Simulation summary

We ran LDA on O3-NaCoO2 (space group R-3m) (-4.5% uniaxial strain along [0001]) and found that its V/N is 9 Å³/atom.
We ran GGA-PBEsol on GeSc₂Te₄ (space group I-4m2, No. 119) and found that its crystal density is 5.735 g/cm³, its mean nearest-neighbour distance is 2.880 angstrom, its lattice parameter along the a axis is 5.816 angstrom, its cell parameter along the c axis is 11.52 angstrom and its mean Sc-site bond distance (CN = 6) is 2.897 angstrom.